First-principles data

Calculations on H$_3$ScTi (R3m, no. 160) with r2SCAN yield a density of 3.36 g/cm³, an energy above competing phases of 67 meV/atom, a cohesive energy of 3.69 eV/atom and a states at Fermi level of 0.35 per eV per atom.

With r2SCAN+rVV10, we obtain for Br$_6$LiMgY (P312, no. 149) a formation energy of -1.90 eV per atom.